Calculated properties

According to r2SCAN, the gallium niobium nitride GaNb3N6 [#33] has a magnetization M of 0.00 μB/atom.